Simulation summary

Compound & Space group & Functional & Result \\
\hline
Zr$_5$SiSb$_3$ & P6$_3$/mcm, hexagonal & r2SCAN meta-GGA & equilibrium crystal shape (ECS) elongation 1.06; flatness of the minimum-surface-energy crystal shape 1; fraction of the Wulff shape covered by the predominant {hkl} family 50 %; mean surface energy of the equilibrium morphology 1.26 J m-2; energy of formation for a particle 5 nanometres in size -0.683 eV atom⁻¹; Wulff crystal sphericity 0.93 \\
tetragonal La2CoO4 & I4/mmm & r2SCAN meta-GGA & equilibrium crystal shape (ECS) elongation 1.32; flatness of the minimum-surface-energy crystal shape 1; mean surface energy of the equilibrium morphology 0.96 J m-2; energy of formation for a particle 5 nanometres in size -2.831 eV atom⁻¹; A({001})/A$_{total}$ from the Wulff construction 0.3 % \\
ScNiGa2 & Cmcm & r2SCAN meta-GGA & equilibrium crystal shape (ECS) elongation 1.04; flatness of the minimum-surface-energy crystal shape 1.095; fraction of the Wulff shape covered by the predominant {hkl} family 35 %; mean surface energy of the equilibrium morphology 1.61 J m-2; energy of formation for a particle 5 nanometres in size -0.493 eV atom⁻¹; Wulff crystal sphericity 0.96 \\
Sc7Sb2Te2 & Imm2 & r²SCAN+rVV10 & equilibrium crystal shape (ECS) elongation 1.05; flatness of the minimum-surface-energy crystal shape 1.08; fraction of the Wulff shape covered by the predominant {hkl} family 17 %; mean surface energy of the equilibrium morphology 1.014 J m-2; energy of formation for a particle 5 nanometres in size -0.752 eV atom⁻¹; Wulff crystal sphericity 0.96 \\
Ce$_2$Te$_5$ & Cmcm, orthorhombic & r²SCAN+rVV10 & equilibrium crystal shape (ECS) elongation 1.02; flatness of the minimum-surface-energy crystal shape 3.14; fraction of the Wulff shape covered by the predominant {hkl} family 59 %; mean surface energy of the equilibrium morphology 0.34 J m-2; energy of formation for a particle 5 nanometres in size -1.210 eV atom⁻¹; Wulff crystal sphericity 0.74 \\
Td-WTe$_2$ & - & r²SCAN+D4 & equilibrium crystal shape (ECS) elongation 1.1; flatness of the minimum-surface-energy crystal shape 3.87; fraction of the Wulff shape covered by the predominant {hkl} family 66 %; mean surface energy of the equilibrium morphology 0.33 J m-2; energy of formation for a particle 5 nanometres in size -0.022 eV atom⁻¹; Wulff crystal sphericity 0.68 \\
Cd$_3$Mg$_2$S$_5$ & I$\bar{4}$m2, tetragonal & r²SCAN+rVV10 & equilibrium crystal shape (ECS) elongation 1; flatness of the minimum-surface-energy crystal shape 1.02; fraction of the Wulff shape covered by the predominant {hkl} family 63 %; mean surface energy of the equilibrium morphology 0.67 J m-2; energy of formation for a particle 5 nanometres in size -1.001 eV atom⁻¹; Wulff crystal sphericity 0.91 \\
Bi2 Co1 Tb5 & Pnma, #62 & r2SCAN meta-GGA & equilibrium crystal shape (ECS) elongation 1.06; flatness of the minimum-surface-energy crystal shape 1.127; fraction of the Wulff shape covered by the predominant {hkl} family 18 %; mean surface energy of the equilibrium morphology 0.89 J m-2; energy of formation for a particle 5 nanometres in size -0.459 eV atom⁻¹; Wulff crystal sphericity 0.95 \\